Computed values

monoclinic TiIn4Ge3O14 (#4)
functional: r²SCAN
magnetization M: 0.00 Bohr magnetons per atom

trigonal GaEuGeH (#156)
functional: r²SCAN
magnetization M: 1.75 Bohr magnetons per atom

Sr2CuSi (P63/mmc)
functional: r²SCAN+rVV10
remark: the magnetic order is undecided
magnetization M: 0.05 Bohr magnetons per atom

Rb5TeCl3 (R3m)
functional: r²SCAN+rVV10
magnetization M: 0.00 Bohr magnetons per atom

hexagonal cesium tantalum selenide (CsTa3Se6) (#189)
functional: GGA-PBE
magnetization M: 0.00 Bohr magnetons per atom

cubic cesium aluminum oxide (CsAlO2) (#227)
functional: r²SCAN
magnetization M: 0.00 Bohr magnetons per atom

cubic Ba4Bi3 intermetallic (#220)
functional: GGA-PBE
magnetization M: 0.00 Bohr magnetons per atom

cubic Ba2PdAg intermetallic (#225)
functional: r²SCAN
magnetization M: 0.00 Bohr magnetons per atom

tetragonal K4SiO4 (#114)
functional: r²SCAN
magnetization M: 0.00 Bohr magnetons per atom

trigonal BP (#156)
functional: r²SCAN
magnetization M: 0.00 Bohr magnetons per atom

RbLuBeF6 (P21/m)
functional: r²SCAN
magnetization M: 0.00 Bohr magnetons per atom

Ag2SeO4 (Fd-3m)
functional: GGA-PBEsol
magnetization M: 0.00 Bohr magnetons per atom